Computed values

## Ta3MoWC5 (tantalum molybdenum tungsten carbide) (Imm2)
GGA-PBE results
remark: doubtful: the cell and its end members may not have kept one structure
excess enthalpy over a mechanical mixture of Immm Ta3Mo2C5 and Immm Ta3W2C5: -1.235 meV/atom